Calculated properties

1. AlMoB MAB phase (space group Cmcm), spin-orbit: if heavy: phonons alone in r2SCAN, at 300 K ρph(300 K) from r2SCAN with any SOC correction 21.54 uOhm cm, electronic mean free path ℓ at T = 300 K from r²SCAN, with any spin–orbit coupling correction included 12.1 nm
2. MoTiSi4 (space group Cccm): r²SCAN volume per atom 13.6 A^3/atom
3. Sc2ZnC2 (space group I4/mmm): r²SCAN formation enthalpy -0.40 eV per atom
4. SnHfCa2N4 (space group R-3m): r2SCAN+rVV10 B0 174 GPa
5. Ti4Be3N6 (space group R3m): r²SCAN rigidity modulus 187 GPa, elastic modulus 454 GPa
6. TiPbBa2O6 (space group Amm2): r²SCAN volume per atom 14.6 A^3/atom
7. AlGaZn2Li4 (space group P-4m2): r²SCAN rigidity modulus 42 GPa, elastic modulus 98 GPa
8. Al2Fe2SiB6(111) (space group Cmmm): PBEsol E_vac − EF 4.37 eV
9. 1T-NbS2 (space group P-3m1): r2SCAN, for the best-conducting or the mean polarisation (remark: above a zero of ε1 at 2.51 eV that is too damped to count) energy of the lowest-lying plasmon mode for the most conducting or the mean polarization 21.74 eV
10. FeLiAs (space group I-4m2), u: 9.0, j: 1.0, double counting: fixed, bands: r2scan, kelvin: 600, wavelength: 5000: r2SCAN+DMFT at 600 K with U = 9 eV, J = 1 eV, no U on the anions and a fixed double counting calculated paramagnetic-state gap in the dynamical mean-field theory calculation of optical properties 0.0 eV, reflectivity at 5000 nm (DMFT) 77 %, optical absorption coefficient α at λ = 5000 nm (DMFT) 19.3 per μm, DMFT optical spectral weight below 0.5 eV relative to band theory 43 %, DMFT solar absorptance of a flat metal surface 51 %, visible light transmittance of a 10 nm metal film (DMFT) 47 %
11. Se2S (space group C2), temperature: 600, bands: hse06, carriers: electrons, doping: 19: phonons at Γ and the response to a field (r2SCAN+rVV10) DC dielectric constant specified in the AMSET settings 8.9, ħω_po 21 meV
12. Pt5Zn4Ga (space group Pmmm), spin-orbit: if heavy: the Boltzmann equation for a metal (on r2SCAN's electron-phonon coupling, with PBEsol's spin-orbit correction) ρph(300 K) from r2SCAN with any SOC correction 5.43 uOhm cm, ρph(300 K) along the best-conducting direction (r2SCAN, SOC-corrected where applicable) 4.01 uOhm cm, resistivity along the most resistive direction divided by that along the least resistive (r²SCAN, any spin-orbit correction included) 1.87, electronic mean free path ℓ at T = 300 K from r²SCAN, with any spin–orbit coupling correction included 26.9 nm, electron transport relaxation time τtr at 300 K (Drude model, r2SCAN, incl. any SOC correction) 20.2 fs, ρ(300 K) for 8 nm × 8 nm wire (r2SCAN, SOC-corrected where applicable) 13.7 uOhm cm
13. Hg2CoMoO6 (space group P1): r2SCAN+U maximum local moment m_max 2.56 μB, magnetisation μ0M 0.00 T, energy advantage of parallel spin alignment over the best alternative arrangement -1 meV per magnetic atom
14. BaK2Te (space group I4/mmm): r2SCAN+rVV10 formation enthalpy -1.00 eV per atom
15. HfCa2O4 (space group Pbam), temperature: 300: HSE06 lattice part of the thermal conductivity parallel to c at 300 K (Boltzmann transport theory, HSE06 hybrid DFT) 13.97 W/mK
16. ScTlSe2 (space group P63/mmc): HSE06 formation enthalpy -1.42 eV per atom
17. WNb3(102) (space group Pmma): r²SCAN surface formation energy 2.82 J m⁻²
18. Al2PbO4 (space group Ama2): r²SCAN mass density 5.47 g/cm^3, energy of cohesion 5.75 eV per atom; vs experiment: Al2PbO4 (P21): density = 5640 kg/m³
19. majindeite (Mo3Mg2O8), temperature: 300: Boltzmann equation in r2SCAN directionally averaged lattice contribution to the thermal conductivity at 300 K (DFT, r2SCAN) 19.0 W/mK, κ_lat along the lowest-conductivity axis (T = 300 K, BTE, r²SCAN) 12.10 W/mK, κL,max/κL,min at 300 K (r2SCAN, BTE) 1.85, average frequency-normalised phonon linewidth at 300 K (Boltzmann transport, r2SCAN) 0.78 %, fraction of the phonon thermal conductivity carried by interband tunneling at 300 K (r2SCAN BTE) 1.82 %
20. GaCdAsSe (space group P3m1): r²SCAN formation enthalpy -0.56 eV per atom
21. K2P2TeO8 (space group P4bm): r²SCAN net magnetization 0.00 μB/atom
22. Sn6InZnCo12MnZr7 (space group F-43m): r²SCAN volume per atom 16.3 A^3/atom
23. HfSi2O3N2 (space group Pbam): HSE06 calculated electronic band gap 3.20 eV
24. SbOF (space group P21/c): Meep, on r2SCAN+rVV10 with the gap of HSE06 wire-grid polarizer extinction ratio at 193 nm 24.1 dB, WGP transmittance at 193 nm 33 %
25. WO3 (space group P21/c), temperature: 900, bands: hse06, carriers: electrons, doping: 19: strained cells' levels (r2SCAN, without spin-orbit coupling) CBM deformation potential E_def 5.4 eV
26. Be3ZnSe4 (space group P-4m2), carriers: holes: a model fitted to full electron-phonon transport (PBEsol, on bands fitted to HSE06's, with spin-orbit coupling) optimised power factor S²σ for hole doping (directional mean, model calibrated on full matrix elements) 9.0 μW/(cm K²)
27. CdAg2GeTe4 (space group Pc): r²SCAN r2SCAN-BTE phonon thermal conductivity at 300 K, maximised over all directions 0.95 W/mK
28. Cr2Be3Ce3O12 (space group Ia-3d): r2SCAN+U calculated Eg^dir 1.05 eV
29. Mg2SeS (space group R-3m): r²SCAN phononic thermal conductivity κph parallel to the crystallographic a axis at 300 K from the BTE at the r2SCAN level 5.40 W/mK, lattice thermal conductivity along the b axis at 300 K (BTE, r2SCAN) 5.40 W/mK, c-axis lattice thermal conductivity at 300 K from the Boltzmann transport equation with r2SCAN 5.33 W/mK, MFP below which phonons contribute 50% of κ_lat at 300 K (r²SCAN, BTE) 14.2 nm, isotopically pure average lattice thermal conductivity at 300 K (r2SCAN, BTE) 5.54 W/mK, four-phonon contribution to the total scattering rate of heat-carrying phonons at 300 K (BTE, r2SCAN) 11.8 %
30. BeB11C3 (space group Cm): r²SCAN formation enthalpy -0.09 eV per atom
31. Al6Fe6Tm (space group Immm): r²SCAN (remark: 4f moments left out; the magnetic order is undecided) net magnetization 0.93 μB/atom
32. Zn2Sb3As (space group P21/c), temperature: 300: Boltzmann equation in PET-MAD, on a structure that the potential relaxed and DFT didn't relative coherence contribution to the lattice thermal conductivity at 300 K (BTE, machine-learned potential) 1.58 %, MLIP-BTE ratio of four-phonon to total scattering for heat-conducting modes at T = 300 K 8.8 %, Λ at κ_cum/κL = 0.5 (MLP-based phonon BTE, 300 K) 148.3 nm, κL along a at 300 K (MLIP, BTE) 5.92 W/mK, lattice thermal conductivity κb at 300 K from BTE calculations with an ML potential 6.10 W/mK, κL,c(300 K) from MLIP + phonon BTE 7.78 W/mK